reaction Rh(acac)3* → Rh(CH3C(O)CHC(CH2)O)(acac)2* + H* on Rh(111) precovered with 3.8 CO per nm², 1.57 nm² cell, acac: acetylacetonate by harmonic transition-state theory on r2SCAN+rVV10//rev-vdW-DF2 (remark: the same calculation in rev-vdW-DF2 missed its lab check on clean surfaces' barriers; the barrier may be too high, as the path starts above the reactants' lowest state; any barrier to entering the layer is left out; the slab's lower magnetic state isn't used; may be too fast, as any rise to the separated fragments isn't counted) => log10 of the probability of reaction per impinging gas molecule at 300 °C, provided the layer does not block it 0.0
elementary step NH3* → NH2* + H* on Ru(0001) precovered with 1.9 cyclopentadienyl groups per nm², slab area 1.59 × 10⁻¹⁴ cm² per cell by harmonic transition-state theory on r2SCAN+rVV10//rev-vdW-DF2 (remark: the same calculation in rev-vdW-DF2 missed its lab check on clean surfaces' barriers; any barrier to entering the layer is left out) => log10 of the probability of reaction per impinging gas molecule at 300 °C, provided the layer does not block it -3.3